Yb5Sn3 [I4/mcm], neutral Sn vacancy (10-fold site), 32-atom cell, Sn-rich; DFT-PBEsol (remark: doubtful: it relaxed to a cell whose proportions differ from the given one's by over 8%); defect formation enthalpy ΔH_f: 2.94 eV
MgScPdNi [F-43m], neutral vacant magnesium site, 32 atoms per supercell, pure elements as reference; MACE-MPA-0 (machine-learned potential); defect formation enthalpy ΔH_f: 2.18 eV
TaW3MoN5 [P3m1], neutral O interstitial, 40-atom cell, from the pure elements; DFT-PBEsol; defect formation enthalpy ΔH_f: 3.77 eV
Cd8S2Se5Te [Cm], neutral tellurium on the selenium site (site 5 of 5), 32 atoms per supercell, pure elements as reference; N12 (remark: doubtful: it includes the strain energy of another functional's geometry); defect formation enthalpy ΔH_f: 0.39 eV
TaNbSi3C5 [P3m1], neutral Li interstitial, 40-atom cell, from the pure elements; DFT-HSE06 (remark: doubtful: it includes the strain energy of another functional's geometry); defect formation enthalpy ΔH_f: 0.58 eV
La3Pd2Ag [R-3c], neutral vacant lanthanum site, 24 atoms per supercell, pure elements as reference; DFT-PBEsol; defect formation enthalpy ΔH_f: 2.53 eV
Y2ScGaN4 [C2/m], neutral native yttrium interstitial, 32 atoms per supercell, pure elements as reference; DFT-PBEsol; defect formation enthalpy ΔH_f: 3.37 eV
HfTi2O6 [Cm], neutral O interstitial, 36-atom cell, from the pure elements; DFT-HSE06; defect formation enthalpy ΔH_f: 1.84 eV
RuMn3S6 [R-3], neutral H interstitial, 30-atom cell, from the pure elements; DFT-PBEsol (remark: not the ground state); defect formation enthalpy ΔH_f: 0.43 eV
Ti3AgCu4 [Pmm2], neutral vacant copper site (next to 4 Cu and 8 Ti), 32 atoms per supercell, pure elements as reference; DFT-PBEsol; defect formation enthalpy ΔH_f: 1.59 eV
CrAl8 [I4/mmm], neutral hydrogen interstitial defect, 27-atom supercell, Cr-rich conditions; DFT-HSE06 (remark: doubtful: it includes the strain energy of another functional's geometry); defect formation enthalpy ΔH_f: 0.95 eV
AlSCl [P21/m], neutral vacant aluminum site, 48 atoms per supercell, pure elements as reference; r²SCAN+D3(BJ); defect formation enthalpy ΔH_f: 6.09 eV